Computed values

Q: What does r²SCAN+rVV10 give for Pb substituting for Ta in monoclinic LaTaO4 (P21/c) (12.5% Pb)?
A: The computed largest gap near E_F is 2.675 eV and the computed HOMO-LUMO gap is 0.561 eV.